First-principles data

Sc6SnAs2S3 in C2/m, no. 12 was studied in DFT-r2SCAN, where its average QTAIM charge of Sc equals 1.63 e, its average QTAIM charge of Sn equals -1.58 e, its average QTAIM charge of As equals -1.78 e and its average QTAIM charge of S equals -1.55 e.

Tl3Cu2SnBr9 in P-3m1 was studied in r2SCAN+rVV10, where its average QTAIM charge of Tl equals 0.76 e, its average QTAIM charge of Cu equals 0.71 e, its average QTAIM charge of Sn equals 1.50 e and its average QTAIM charge of Br equals -0.58 e.